Simulation summary

[PBEsol] CoGeNiSi in Pmc21, #26: calculated energy gap = 0.00 eV
[LDA] ordered Zr0.5Ti0.5Te3 in Pm, #6: calculated energy gap = 0.00 eV
[HSEsol] cubic S2Ti: calculated energy gap = 0.16 eV; vs expt.: S2Ti (C6 (CdI2 type), P-3m1): optical gap = 0.7 eV (298 K, near-stoichiometric, slightly Ti-rich)
[rev-vdW-DF2] ordered GaSe0.5S0.5 in R3m, #160: calculated energy gap = 1.03 eV